First-principles data

## MnCu2P2 in P-4m2
r²SCAN results
√⟨v_F²⟩: 5.68 10⁵ m/s
majority-minus-minority spin difference in the squared Drude plasma frequency Δ(ω_p²): 20.7 eV²

## Cs2Lu3Zn5Ge5 in P3m1
r²SCAN results
√⟨v_F²⟩: 5.04 10⁵ m/s
middle plasma frequency divided by the lowest: 2.8

## TiCo2Ni in P4/mmm
r²SCAN results
√⟨v_F²⟩: 3.57 10⁵ m/s
majority-minus-minority spin difference in the squared Drude plasma frequency Δ(ω_p²): -6.3 eV²

## 1T-TaS2 in P-3m1
r²SCAN results
√⟨v_F²⟩: 5.93 10⁵ m/s
mean in-plane plasma energy ħω_p from r²SCAN: 5.70 eV

## MgAu2Al in Fm-3m
r²SCAN results
√⟨v_F²⟩: 13.89 10⁵ m/s

## SnW3O9 in P6/mmm
r²SCAN results
√⟨v_F²⟩: 8.42 10⁵ m/s

## Pt2ZrIn in P6_3/mmc
r²SCAN results
√⟨v_F²⟩: 5.24 10⁵ m/s
middle plasma frequency divided by the lowest: 1.2

## Sc4B3C in R-3m
r²SCAN results
√⟨v_F²⟩: 3.08 10⁵ m/s
middle plasma frequency divided by the lowest: 6.6